[DFT-r2SCAN] CoIn₂AlO₆ (Amm2): ρ_calc = 6.12 g cm⁻³, E_hull (compound itself excluded from the hull) = 74 meV/atom, atomization energy per atom = 5.03 eV/atom
[r2SCAN+U] NiAl₂GeO₆ (R3): ρ_calc = 5.19 g cm⁻³, E_hull (compound itself excluded from the hull) = 42 meV/atom